compound, space group, system, method, remark, result
the reaction RuF5* + Al* → RuF4* + AlF* on Ru(0001), -, -, harmonic transition-state theory on r²SCAN+rVV10//rev-vdW-DF2, the same calculation in rev-vdW-DF2 missed its lab check on barriers; further bonds break past the saddle, "log10 k_fwd (s⁻¹ per site, unit coverages) at 200 °C 10.6; log10 k_fwd (s⁻¹ per site, unit coverages) at 300 °C 11.0; log10 k_fwd (s⁻¹ per site, unit coverages) at 400 °C 11.2; log10 kb (s⁻¹ per site, unit coverages) at 300 °C -7.8"
aluminum antimonide, "F-43m, #216", "H substituting for Sb (H_{Sb}), charge -2, H relaxed off the site, like an interstitial beside a vacancy, no free-carrier scattering, 1e20 defects/cm³", r²SCAN + T-matrix and Boltzmann transport, "this method missed its lab check on dopants that give free carriers; the defect's scattering is probably a little low; rough, as an atom is too loosely held to be harmonic", average rate of phonon scattering by defects at 0.5 THz 6.1 ns⁻¹; average rate of phonon scattering by defects at 1 THz 200 ns⁻¹; average rate of phonon scattering by defects at 1.5 THz 100 ns⁻¹; average rate of phonon scattering by defects at 2 THz 97 ns⁻¹; average rate of phonon scattering by defects at 3 THz 110 ns⁻¹
amorphous Al2O3 with 7.2 OH per nm², -, "reaction O-H* + MoO2Cl2 → O-MoO2Cl* + HCl at a full inhibitor layer of 1,2-ethanedithiol (bound by ethanedithiol + OH* → C2H5S2* + H2O; 2.7 per nm²), 1.11 nm² cell", ωB97M-V//r²SCAN+rVV10, not checked against measurements; one patch of a glass that a learned potential made; the slab has a lower form, "TS energy relative to separated reactants 0.77 eV; ΔE‡ (from the adsorbed state) 1.88 eV; reaction energy with the products still adsorbed, referenced to the separated reactants 0.42 eV; reaction energy between isolated reactants and isolated products 0.41 eV"
"C at an interstitial position in the asymmetric Σ33 interface between (-2 -13 5)- and (-3 -3 2)-faced bcc Mo grains, 33.6° misorientation", -, "site ranked 64 of 76 from the most stable by a learned potential, 0.72 solute atoms per nm²", DFT (PBEsol), not checked against measurements, "ΔE_seg (reference: solute at its most stable site in bulk Mo, negative = favourable) -0.23 eV"
"SiO2 (amorphous, 4.1 surface OH per nm²)", -, "N atom (in C10H31N5Ta; bonded to H, 2 C and Ta) of reacted Ta(NMe2)5 (turned into C10H31N5Ta (with H from the slab, on O)), coverage 0.69 per nm²", r²SCAN ΔSCF on r²SCAN+rVV10 geometries, "not checked against measurements; one small patch, and a learned potential made the glass; the surface is metastable, as it has a lower form; other products may be lower", "core-level N 1s binding-energy shift (relative to N bonded to 2 C and Ta in gaseous Ta(NMe2)5, the mean over its unlike such atoms) 2.08 eV; initial-state part of the N 1s shift (relative to N bonded to 2 C and Ta in gaseous Ta(NMe2)5, the mean over its unlike such atoms) 2.07 eV; final-state (screening) part of the N 1s shift (relative to N bonded to 2 C and Ta in gaseous Ta(NMe2)5, the mean over its unlike such atoms) 0.01 eV"
an isolated pair of neutral C and Ti atoms, -, "lowest electronic state found, relative to the separate atoms", scalar-relativistic CCSD(T), not checked against measurements, interaction energy at a separation of 0.8 Å 59.71 eV; interaction energy at a separation of 0.9 Å 32.68 eV; interaction energy at a separation of 1 Å 17.04 eV; interaction energy at a separation of 1.1 Å 7.882 eV; interaction energy at a separation of 1.2 Å 2.562 eV; interaction energy at a separation of 1.3 Å -0.555 eV
tetragonal (P42/nmc) phase of HfO2 with cation-site Y on 3.12% of cation sites and anion-site F on 1.56% of anion sites, -, "stress-free, one quasi-random Hf31YO63F cell", HSE06 on r²SCAN+rVV10 geometries, not checked against measurements, calculated band-gap energy (counting any defect levels) 6.32 eV
aqueous cleavage of the Si-O bond of Si(OH)3-OH by F⁻ with NH4⁺, -, "3 further explicit waters, etchant at 1 mol/L, its parts already together, associative path", ωB97M-V/SMD//B3LYP-D4, this method missed its lab check, Gibbs energy of activation at 25 °C taken as the largest increase from the reactants or any preceding minimum 50.7 kJ mol⁻¹; log10 of the per-bond transition state theory rate in s⁻¹ at 25 °C with 1 M preformed etchant complex 3.9
amorphous InGaZnO_x (In/Ga/Zn molar ratio 1/2/1), -, "O atom (neighbours Ga at 1.88 Å (which has 5 O), Zn at 1.89 Å (3 O), Zn at 2.11 Å (4 O), In at 2.36 Å (6 O); 2.41 Å from the defect) at an O vacancy holding one H (charge +1; as H on metal; the missing O was bonded to 1 Ga and 3 Zn; nearest metals Zn at 1.7 Å, Zn at 1.9 Å, Zn at 2.1 Å, Ga at 2.7 Å and In at 3.5 Å)", LAK ΔSCF on r²SCAN geometries, "not checked against measurements; a learned potential made the glass; without the cell's charged background, about 0.2 eV higher per unit of positive charge", O 1s core-level shift (CLS) from the mean O binding energy in the pristine film -0.12 eV
In-Zn-O in the amorphous phase (In:Zn at. ratio 5:1), -, "H atom (of a hydroxyl; nearest O at 0.982 and 1.85 Å; its O has Zn at 2.06 Å (which has 4 O), In at 2.23 Å (6 O), In at 2.28 Å (5 O)) at interstitial H (charge +1; as a hydroxyl; nearest metals In at 2.4 Å, Zn at 2.5 Å, In at 2.6 Å, Zn at 2.9 Å and In at 3.2 Å)", HSE06 on r²SCAN geometries, "such values missed their lab check, which had only other elements; a learned potential made the glass", ²H NMR quadrupolar coupling parameter C_Q 0.249 MHz; asymmetry parameter η of the electric field gradient tensor 0.06
ordered In0.125Al0.875N, "Cm, #8", "La substituting for Al (La_{Al}), an ordered alloy, on the 2a site with 4 N neighbours at a mean 1.91 Å", r2SCAN meta-GGA, -, "number of singly occupied orbitals in the +1 charge state 1; number of singly occupied orbitals in the 0 charge state 0.0; m_loc(La), q = +1, PAW-sphere projection 0.06 μB"
gaseous GeCl(NMe2)⁻, -, "doublet, anion of: chloro(dimethylamido)germanium", ωB97X-D3(BJ), -, energy of zero-point vibrations 2.238 eV